Calculated properties

crystal & space group & case & method & remark & result \\
\hline
Hf3SnO8 & P-4m2 & at 4 GPa & PET-OMat-S (machine-learned potential) & - & volume 11.2 Å³ per atom \\
NbTi3Si8 (niobium titanium silicide) & #25 & -1% [100] uniaxial strain & DFT-PBEsol & doubtful: the average over energy may be far from the value at the Fermi level itself, and can even change the other way & density of states within about 0.4 eV of the Fermi level 0.326 states/eV per atom \\